First-principles data

anisotropic Eliashberg theory in PBEsol run on calcium cobalt nickel silicide CaCoNiSi₂ in I-4m2, No. 119 finished: superconducting critical temperature Tc (anisotropic Migdal–Eliashberg) = 0.0 K
anisotropic Eliashberg theory in PBEsol run on Ba2Ta5O9 in P4/mmm finished: superconducting critical temperature Tc (anisotropic Migdal–Eliashberg) = 0.1 K